crystal	symmetry	method	remark	ΔE_mix vs. Cmc21 Mg2AsN3 and Cmc21 Ca2AsN3 [meV atom⁻¹]
As2Ca3MgN6	P1	r2SCAN+D4	doubtful: it includes the strain energy of another functional's geometry	19.42